Simulation summary

When Al in an interstitial position in cubic BP (net charge +3 e) is calculated with DFT-r2SCAN, the nearest-neighbor Al–B distance (4 B atoms) is 2.06 Å, the stretching force constant between aluminum and each of its 4 nearest boron atoms is 8.7 eV/Å², the nearest-neighbor Al–P distance (6 P atoms) is 2.39 Å and the stretching force constant between aluminum and each of its 6 nearest phosphorus atoms is 6.4 eV/Å².